Within r²SCAN, oxygen vacancy (V_O) in low-density amorphous InGaZnO4 (ρ = 5.24 g/cm³) (structure 4, 168 atoms per cell) (remark: a learned potential made the glass; not checked against measurements) is found to have a macroscopic migration barrier, highest saddle on the easiest long-range path minus deepest-site energy, q = +2 of 1.61 eV.